First-principles data

O-vacancy defect in a-In-Ga-Zn-O of metal composition In:Ga:Zn = 1:2:1 (atomic), model 7 (171 atoms/cell)
functional: HISS + transition-state theory with r2SCAN prefactors
remark: a learned potential made the glass; not checked against measurements
activation energy of diffusion for the defect in the +2 charge state, 100–400 °C: 2.09 eV
log10 D$_{0}$ (cm²/s), q = +2, 100–400 °C: -0.6

an isolated pair of neutral N and La atoms, lowest electronic state found, relative to the separate atoms
functional: scalar-relativistic PBE0
remark: not checked against measurements
interatomic potential energy U(r) at r = 0.5 Å: 775.3 eV
interatomic potential energy U(r) at r = 0.6 Å: 440.2 eV
interatomic potential energy U(r) at r = 0.7 Å: 266.3 eV
interatomic potential energy U(r) at r = 0.8 Å: 165.4 eV
interatomic potential energy U(r) at r = 0.9 Å: 100.4 eV
interatomic potential energy U(r) at r = 1 Å: 57.76 eV